[DFT-PBEsol] cubic double perovskite strontium gallium tantalate: lattice constant a = 7.887 Å, density = 7.065 g/cm³, mean distance to the nearest neighbour = 2.134 Å
[GFN1-xTB (tight binding)] CoNiSi4 [P4/mmm, tetragonal], -1.5% (001) biaxial strain (remark: without LO-TO splitting): top optical phonon = 365 cm-1
[PBE+U] ilmenite MnNiO3 [R-3]: volume = 9.8 Å³/atom
[PBE+D4] AlB3N4 [Imm2, orthorhombic], P = 4.5 GPa (remark: doubtful): mean electron mass = 0.78 m_e
[PET-OMat-S (machine-learned potential)] TiTaRu2 [P4/mmm]: volume = 15.3 Å³/atom
[DFT-PBEsol] Cl2LiNa [Amm2, orthorhombic]: calculated band gap = 4.87 eV
[GFN1-xTB (tight binding)] Bi2Se3 [Pnma], -1.5% biaxial strain in the (010) plane: energy relative to the unstrained cell = 3.421 meV/atom, mean in-plane stress, positive in tension = -1.493 GPa
[PET-OMAD-S (machine-learned potential)] Pb2S6SbSc [Fm-3m, cubic]: energy of formation = -0.44 eV/atom